Formula; Symmetry; Functional; Calculated least direct gap [eV]
YBiIrO₅; P-1; r2SCAN+rVV10; 0.14